{"formula": "actinium dihydride(111) surface", "sg": "Fm-3m, cubic", "case": "d_slab = 16.9 Å", "xc": "DFT-r2SCAN", "computed band gap [eV]": 0.00}
{"formula": "rock-salt magnesium sulfide(001) surface", "sg": "Fm-3m, cubic", "case": "d_slab = 15.7 Å", "xc": "HSE06@PBE", "computed band gap [eV]": 3.84}
{"formula": "In₃PAsSb", "sg": "Imm2, orthorhombic", "xc": "DFT-HSE06", "computed band gap [eV]": 0.72}
{"formula": "tantalum pentoxide(010) surface", "sg": "Pmmn, orthorhombic", "case": "d_slab = 19.7 Å", "expt.": "Ta2O5 (phase not stated): band gap 4.0 eV (n-type)", "xc": "PBE0@PBE", "computed band gap [eV]": 3.57}